Simulation summary

At the MACE-MPA-0 (machine-learned potential) level, Ti6NbAl5 [P2/m] shows an enthalpy of formation of -0.34 eV/atom.
At the DFT-r2SCAN level, MgSc5Mn3Ni3 [Imm2, orthorhombic] (remark: doubtful: it includes the strain energy of another functional's geometry) shows an enthalpy of formation of -0.12 eV/atom.